Calculated properties

PET-OMAD-S+D3(BJ) (machine-learned potential) predicts that Br2 Cd1 Cl2 Mg1 (space group Cm, monoclinic) has an E_f of -1.5 eV/atom. PET-OMAD-S (machine-learned potential) predicts that Al1 Ge3 Ru4 (space group Im-3m, cubic) has an E_f of -0.4 eV/atom. PBE+rVV10L gives tetragonal lithium indate (remark: doubtful: it includes the strain energy of another functional's geometry) an E_f of -1.8 eV/atom. MACE-MPA-0 (machine-learned potential) gives Al1 As1 Ga1 Sb1 (space group P3m1, trigonal) an E_f of -0.3 eV/atom. r2SCAN+D3(BJ) gives a sheet of ordered Hf0.5Zr0.5S2 (space group C2/m, monoclinic) (1L nanosheet) an E_f of -1.8 eV/atom. PET-OMAD-S (machine-learned potential) gives Mg7 N6 Si1 (space group Ibam, orthorhombic) an E_f of -0.9 eV/atom. LDA gives Cu2TeSe (space group P-6m2) (remark: doubtful: it includes the strain energy of another functional's geometry) an E_f of 0.0 eV/atom. PBE+D3(BJ) gives Ga3 In3 P2 Sb4 (space group Cm, monoclinic) (remark: doubtful: it includes the strain energy of another functional's geometry) an E_f of -0.1 eV/atom. PET-OMAD-S (machine-learned potential) gives Hg2 I1 Na1 S1 (space group P4/mmm, tetragonal) an E_f of -0.4 eV/atom. In experiments on TaC (Fm-3m), the formation enthalpy is -0.737 eV/atom (298 K). revPBE gives zinc blende tantalum(IV) carbide (remark: doubtful: it includes the strain energy of another functional's geometry) an E_f of -0.1 eV/atom. When RuSi (phase not stated) is measured, the formation enthalpy is -84.5 kJ/mol, or -0.438 eV/atom (298 K). GGA-PBEsol gives B2 ruthenium monosilicide (remark: doubtful: it includes the strain energy of another functional's geometry) an E_f of -0.7 eV/atom. PET-OMat-S+D3(BJ) (machine-learned potential) gives As1 P1 Se2 Te1 (space group Cm, monoclinic) an E_f of 0.0 eV/atom. LDA predicts that ordered Sc0.5Ga0.5N (space group P3m1, trigonal) has an E_f of -1.4 eV/atom. GGA-PBEsol gives ordered In0.5Al0.5Sb (space group P3m1, trigonal) an E_f of -0.1 eV/atom. PBEsol+D3 predicts that a sheet of ordered In0.5Ga0.5S (space group R3m, rhombohedral) (1L nanosheet) (remark: doubtful: it includes the strain energy of another functional's geometry) has an E_f of -0.6 eV/atom. rVV10 gives Ge1 Sb2 Se4 (space group R3m, rhombohedral) an E_f of -0.2 eV/atom. SevenNet-0 (machine-learned potential) gives Bi1 Na1 S1 Se1 (space group Pmn2_1, orthorhombic) an E_f of -0.6 eV/atom. PET-OMat-S (machine-learned potential) predicts that Cd4Te3Se (space group Pm-3m) has an E_f of -0.3 eV/atom. PET-OMAD-S (machine-learned potential) predicts that Nb4C4N (space group Cm) has an E_f of -0.3 eV/atom. r²SCAN gives Ge2Si (space group C2/m) an E_f of 0.0 eV/atom. r²SCAN gives Ba1 Ca1 Ge2 H4 O8 (space group I-4, tetragonal) an E_f of -2.0 eV/atom. MACE-MPA-0 (machine-learned potential) gives TaNbO5 (space group P21/m) an E_f of -2.9 eV/atom. GGA-PBEsol gives VCoNiSi3 (space group R3m) an E_f of -0.5 eV/atom. In experiments on AlN (P63mc), the formation enthalpy is -318 kJ/mol (298.15 K). GGA-PBEsol predicts that wurtzite aluminium nitride (space group P6_3mc, hexagonal) (remark: doubtful: it includes the strain energy of another functional's geometry) has an E_f of -1.5 eV/atom.